First-principles data

We ran GGA-PBE on Ba2PtAu [Amm2] and found that its density is 8.63 g/cm³, its energy above competing phases is 18 meV/atom, its cohesive energy is 3.84 eV/atom and its states at Fermi level is 0.56 per eV per atom.
When Ba3MgNb2O9 (P-3m1) is measured, the density is 6.236 g/cm³ (1:2 ordered hexagonal perovskite, theoretical density from lattice parameters). When 1:2 ordered perovskite Ba3MgNb2O9 is calculated with r²SCAN, the density is 6.18 g/cm³, the energy above competing phases is -58 meV/atom and the cohesive energy is 6.30 eV/atom.
When Ge2 Mg1 O7 Pb2 [P-421m, #113] is calculated with r²SCAN, the density is 6.29 g/cm³, the energy above competing phases is 28 meV/atom and the cohesive energy is 4.77 eV/atom.
When Ca1 Ga2 O4 [P2/c, #13] is calculated with r²SCAN, the density is 4.88 g/cm³ and the cohesive energy is 5.15 eV/atom.
We ran r²SCAN on B9 C2 N7 Rb2 [Amm2, #38] and found that its density is 2.24 g/cm³, its energy above competing phases is -62 meV/atom and its cohesive energy is 6.35 eV/atom.
We ran r2SCAN+rVV10 on Cl6 In1 Tl1 [C2/m, #12] and found that its density is 4.18 g/cm³, its energy above competing phases is 34 meV/atom and its cohesive energy is 2.77 eV/atom.
When Rh7Zn4P6 [Im-3m] is calculated with r²SCAN, the density is 8.25 g/cm³, the energy above competing phases is 115 meV/atom, the cohesive energy is 4.33 eV/atom and the states at Fermi level is 0.23 per eV per atom.
We ran r²SCAN on YNi4Ga2 [P42/mnm] and found that its density is 7.87 g/cm³, its energy above competing phases is 63 meV/atom, its cohesive energy is 4.50 eV/atom and its states at Fermi level is 0.52 per eV per atom.
When Ac1 Pd2 Si2 [I4/mmm, #139] is calculated with r²SCAN, the density is 8.52 g/cm³, the cohesive energy is 5.09 eV/atom and the states at Fermi level is 0.461 per eV per atom.
We ran r2SCAN+rVV10 on Cu1 Rb1 Te1 [P63/mmc, #194] and found that its density is 5.07 g/cm³, its energy above competing phases is 11 meV/atom and its cohesive energy is 3.17 eV/atom.
In experiments on H2 O2 Zn1 (P212121), the density is 3.05 g/cm³ (288 to 298 K). We ran r2SCAN+rVV10 on H2 O2 Zn1 [Cmc21, #36] and found that its density is 4.08 g/cm³, its energy above competing phases is 18 meV/atom and its cohesive energy is 3.70 eV/atom.
We ran r²SCAN on Cs1 Li1 O4 Tl2 [R3m, #160] and found that its density is 8.12 g/cm³, its energy above competing phases is 54 meV/atom and its cohesive energy is 3.34 eV/atom.